DFT results

Y + Cs system (two neutral atoms in free space), lowest-lying state found, measured from the free-atom dissociation limit by scalar-relativistic CCSD(T) (remark: not checked against measurements) => interaction energy (0.35 Å apart) 8321.8 eV, interaction energy (0.4 Å apart) 5707.4 eV, interaction energy (0.45 Å apart) 4094.1 eV, interaction energy (0.5 Å apart) 3048.1 eV, interaction energy (0.6 Å apart) 1770.7 eV, interaction energy (0.7 Å apart) 1044.1 eV
non-crystalline Si4O5N2, reaction Si-N + NH3 → Si-NH2 + H-N of one molecule with one Si-N bond, at one 1.84 Å bond picked for a low transition state and for a low product, with the attacked Si bonded to 3 O and 1 N, and the leaving N to 3 Si at angles of 110° and 142° to the bond by r2SCAN+rVV10 (remark: this method missed its lab check on reaction energies; a learned potential made the glass; the molecule falls apart with no barrier) => reaction energy (from the free gas and the empty glass, negative if favourable) -1.88 eV
product complex of the gas-phase protolysis MoCp(CO)2(NO) + CH3OH → Mo(CH3O)(CO)2(NO) + CpH, calculated as a singlet by r2SCAN-D4//ωB97X-D3(BJ) (remark: not checked against measurements) => enthalpy at 298 K relative to the separated reactants 56.9 kJ/mol
quartz (SiO2) (space group P3221), C substitutional on O, charge 0, C1 symmetry, atom: the defect's C, with 2 Si as neighbours by PBEsol at r2SCAN's lattice => single-atom (Einstein) wavenumber (stiffest axis, with all other atoms held) 986 cm-1